DFT results

DFT (r2SCAN) gives Cd2OS in Cm, monoclinic a largest shear thickness coupling k2 of 15.2 %, a largest clamped film e31f of 0.84 C/m² and a largest harvesting figure of 6.6 GPa.
DFT (r2SCAN) gives BeS2Zn in Pmn21, orthorhombic a largest shear thickness coupling k2 of 0.1 %, a largest clamped film e31f of 0.07 C/m² and a largest harvesting figure of 0.07 GPa.
DFT (r2SCAN) gives AlS5ScSr2 in Cmc21, orthorhombic a largest shear thickness coupling k2 of 0.5 %, a largest clamped film e31f of 0.18 C/m² and a largest harvesting figure of 0.28 GPa.
DFT (r2SCAN) gives Mg2N4WZn in I-42m, tetragonal a largest shear thickness coupling k2 of 1.9 %, a largest clamped film e31f of 0.40 C/m² and a largest harvesting figure of 1.6 GPa.
r2SCAN+rVV10 and PBEsol+U gives MnSeTe4Zn4 in I-4, tetragonal a largest shear thickness coupling k2 of 0.0 %, a largest clamped film e31f of 0.04 C/m² and a largest harvesting figure of 0.01 GPa.
DFT (r2SCAN) predicts that Lu7YO12 in I212121 has a largest shear thickness coupling k2 of 0.0 %, a largest clamped film e31f of 0.03 C/m² and a largest harvesting figure of 0.01 GPa.
r2SCAN and HSE06 predicts that Cu2MnS4Ti in I-42m, tetragonal has a largest shear thickness coupling k2 of 0.5 %, a largest clamped film e31f of 0.22 C/m² and a largest harvesting figure of 0.48 GPa.
DFT (r2SCAN) gives Bi3O9SbTi in P21, monoclinic a largest shear thickness coupling k2 of 6.7 %, a largest clamped film e31f of 2.82 C/m² and a largest harvesting figure of 13.8 GPa.
r2SCAN+U and HSE06 predicts that FeO6SbZr in P312, trigonal has a largest shear thickness coupling k2 of 0.0 %, a largest clamped film e31f of 0.02 C/m² and a largest harvesting figure of 0 GPa.
r2SCAN+rVV10 and r2SCAN predicts that GeInLaS4 in P21, monoclinic has a largest shear thickness coupling k2 of 2.4 %, a largest clamped film e31f of 0.30 C/m² and a largest harvesting figure of 0.55 GPa.
r2SCAN+U and PBEsol+U gives S4Se4SiV4 in F-43m, cubic a largest shear thickness coupling k2 of 0.4 %, a largest clamped film e31f of 0.16 C/m² and a largest harvesting figure of 0.22 GPa.
r2SCAN+rVV10 and r2SCAN predicts that CuIn3P2Te2 in P-4m2, tetragonal has a largest shear thickness coupling k2 of 0.0 %, a largest clamped film e31f of 0.01 C/m² and a largest harvesting figure of 0 GPa.
r2SCAN+rVV10 and HSE06 gives Ga4MnSe8Zn in P-4, tetragonal a largest shear thickness coupling k2 of 0.3 %, a largest clamped film e31f of 0.11 C/m² and a largest harvesting figure of 0.14 GPa.
r2SCAN+rVV10 and r2SCAN gives Mg4Te3Se in R3m a largest shear thickness coupling k2 of 2.1 %, a largest clamped film e31f of 0.18 C/m² and a largest harvesting figure of 0.48 GPa.
DFT (r2SCAN) gives Y4Al4O11 in P1 a largest shear thickness coupling k2 of 0.6 %, a largest clamped film e31f of 0.53 C/m² and a largest harvesting figure of 1.6 GPa.
DFT (r2SCAN) predicts that Mg2Sn3O8 in P63mc has a largest shear thickness coupling k2 of 2.3 %, a largest clamped film e31f of 0.42 C/m² and a largest harvesting figure of 2.3 GPa.
DFT (r2SCAN) predicts that AgPSi in R3m, rhombohedral has a largest shear thickness coupling k2 of 0.5 %, a largest clamped film e31f of 0.24 C/m² and a largest harvesting figure of 0.49 GPa.
r2SCAN+U and HSE06 gives CaMoO6Sc2 in P1, triclinic a largest shear thickness coupling k2 of 3.0 %, a largest clamped film e31f of 0.68 C/m² and a largest harvesting figure of 3.1 GPa.
r2SCAN+rVV10 and r2SCAN gives AgGaMg2Se4 in I-42m, tetragonal a largest shear thickness coupling k2 of 2.5 %, a largest clamped film e31f of 0.22 C/m² and a largest harvesting figure of 0.7 GPa.
DFT (r2SCAN) predicts that KLiO4S in P63, hexagonal has a largest shear thickness coupling k2 of 1.8 %, a largest clamped film e31f of 0.17 C/m² and a largest harvesting figure of 0.65 GPa.
DFT (r2SCAN) predicts that Hf2Pd4Sb4Ti in I-42m, tetragonal has a largest shear thickness coupling k2 of 0.0 %, a largest clamped film e31f of 0.05 C/m² and a largest harvesting figure of 0.01 GPa.
DFT (r2SCAN) predicts that Ga5P3Te2S in Pmm2 has a largest shear thickness coupling k2 of 1.0 %, a largest clamped film e31f of 0.15 C/m² and a largest harvesting figure of 0.22 GPa.
r2SCAN+U and HSE06 gives CrMoO4 in I41md, tetragonal a largest shear thickness coupling k2 of 1.8 %, a largest clamped film e31f of 0.59 C/m² and a largest harvesting figure of 2.2 GPa.
r2SCAN and HSE06 predicts that Y4MnOS6 in P63mc has a largest shear thickness coupling k2 of 7.1 %, a largest clamped film e31f of 0.81 C/m² and a largest harvesting figure of 3.4 GPa.